Task: estimate the LC-ωPBE-D3(BJ)/SMD//B3LYP-D4 with no outer waters result for the aqueous conversion of [Ca(NO3)(H2O)6]⁺ (distorted dodecahedral, singlet, ligand bound by 2 O) to [Ca(NO3)(H2O)7]⁺ (dodecahedral, singlet, ligand bound by 1 O) (balanced by liquid water; ligand, in any protonation state: nitrate) (remark: not checked against measurements).
Answer: standard Gibbs free energy change at 25 °C 13.9 kJ mol⁻¹

Q: What does ωB97M-V/SMD//B3LYP-D4 with no outer waters give for the aqueous conversion of [BiCl2(OH)(H2O)2] (distorted square pyramidal, singlet) to [BiCl2(OH)(H2O)] (seesaw, singlet) (reaction balanced with liquid water) (remark: not checked against measurements)?
A: The standard Gibbs free energy change at 25 °C is -5.5 kJ mol⁻¹.

Task: estimate the PBE0-D3(BJ)/SMD//B3LYP-D4 with no outer waters result for the aqueous conversion of [Mn(NH2OH)(H2O)5]²⁺ (octahedral, sextet, ligand bound by 1 O on N, protonated at amine N) to [Mn(NH2OH)(H2O)5]²⁺ (octahedral, sextet, ligand bound by 1 O on NH, protonated at coordinated O on N) (ligand, in any protonation state: hydroxylamine) (remark: not checked against measurements).
Answer: standard Gibbs free energy change at 25 °C 11.7 kJ mol⁻¹

Q: What does r²SCAN-D4/SMD//B3LYP-D4 with no outer waters give for the aqueous conversion of [La(C4H4O6)(H2O)7]⁺ (capped square antiprismatic, singlet, ligand bound by 2 carboxyl O, protonated at alcohol O ×2) to [La(C4H4O6)(H2O)6]⁺ (tricapped trigonal prismatic, singlet, ligand bound by 2 alcohol OH and 1 carboxyl O, protonated at coordinated alcohol O ×2) (balanced by liquid water; ligand, in any protonation state: L-tartrate) (remark: not checked against measurements)?
A: The standard Gibbs free energy change at 25 °C is 3.7 kJ mol⁻¹.

Q: What does ωB97M-V/SMD//B3LYP-D4 with 12 explicit outer waters and a learned potential's vibrations give for the aqueous conversion of [Ta(C6H6O7)(OH)3(H2O)] (octahedral, singlet, ligand bound by 1 alcohol O and 1 carboxyl O, protonated at carboxyl O ×2) to [Ta(C6H6O7)(OH)3] (octahedral, singlet, ligand bound by 1 alcohol O and 2 carboxyl O, protonated at carboxyl O ×2) (balanced by liquid water; ligand, in any protonation state: citrate) (remark: not checked against measurements; unsure by about 10 kJ/mol)?
A: The standard Gibbs free energy change at 25 °C is 5.0 kJ mol⁻¹.

Q: What does r²SCAN-D4/SMD//B3LYP-D4 with no outer waters give for the aqueous conversion of [BiCl2(H2O)6]⁺ (dodecahedral, singlet) to [BiCl2(H2O)3]⁺ (square pyramidal, singlet) (reaction balanced with liquid water) (remark: not checked against measurements)?
A: The standard Gibbs free energy change at 25 °C is 3.9 kJ mol⁻¹.

Task: estimate the ωB97M-V/SMD//B3LYP-D4 with 12 explicit outer waters and a learned potential's vibrations result for the aqueous conversion of [Sn(HPO4)(H2O)3] (seesaw, singlet, ligand bound by 1 phosphoryl O, protonated at phosphoryl O) to [Sn(H2PO4)(OH)(H2O)2] (seesaw, singlet, ligand bound by 1 phosphoryl O, protonated at phosphoryl O ×2) (balanced by liquid water; ligand, in any protonation state: phosphate) (remark: not checked against measurements; unsure by about 10 kJ/mol).
Answer: standard Gibbs free energy change at 25 °C 14.0 kJ mol⁻¹

Task: estimate the LC-ωPBE-D3(BJ)/SMD//B3LYP-D4 with no outer waters result for the aqueous conversion of [MoO2(H3SiO4)(OH)(H2O)2] (distorted octahedral, singlet, ligand bound by 1 O, protonated at O ×3) to [MoO2(H3SiO4)(OH)] (tetrahedral, singlet, ligand bound by 1 O, protonated at O ×3) (balanced by liquid water; ligand, in any protonation state: silicate) (remark: not checked against measurements).
Answer: standard Gibbs free energy change at 25 °C -17.1 kJ mol⁻¹